DFT results

When the calcium tin selenide CaSnSe2 [R-3m] is calculated with WC, the mean electron mass is 0.19 m_e.

We ran HSE on the strontium copper zinc oxide Sr2CuZnO4 [P4/mmm] and found that its volume is 16.1 Å³/atom.

When In2Al2N3As [Cmm2] is calculated with PET-OMat-S (machine-learned potential), the volume is 15.9 Å³/atom.

We ran GGA-PBEsol on SrCaPd2O6 [Amm2] (remark: without LO-TO splitting) and found that its top optical phonon is 625 cm-1.

When CsGaGeBrCl5 [P1] is calculated with LDA, the volume is 30.1 Å³/atom.

We ran HSE on the lithium silver niobium oxide LiAgNb2O6 [R3] and found that its highest zone-centre vibration of the computed cell is 916.6 cm⁻¹.

We ran GGA-PBEsol on the Ba-Sr-Au-Ga compound BaSrAuGa [R3m] and found that its resistivity times mean free path, ρλ (mean over directions) is 35.50 10⁻¹⁶ Ω m², its resistivity times mean free path, ρλ (in the basal plane) is 33.41 10⁻¹⁶ Ω m², its Poisson's ratio (Hill average) is 0.299, its longitudinal speed of sound in a polycrystal is 2.279 km/s, its transverse speed of sound in a polycrystal is 1.219 km/s and its elastic Debye temperature is 122.5 K.

When the cesium gold bromide Cs4AuBr3 [Cmmm] is calculated with rSCAN, the calculated smallest direct gap is 3.753 eV.

When rhombohedral InSe (at a pressure of 6 GPa) is calculated with r²SCAN+rVV10, the calculated band gap is 1.07 eV. In experiments on InSe (rhombohedral, R3m) at ambient pressure, the band gap is 1.32 eV (indirect).

When the zirconium copper germanide ZrCu2Ge [Fm-3m] is calculated with WC, the volume is 14.8 Å³/atom.

When the Al-Sc-Zn compound Al2ScZn [F-43m] is calculated with LDA, the volume is 16.2 Å³/atom.

When the Ti-Pd-Al compound TiPdAl [P63/mmc] is calculated with MACE-MPA-0 (machine-learned potential), the lowest optical phonon at the zone centre (negative if imaginary) is 53.71 cm⁻¹.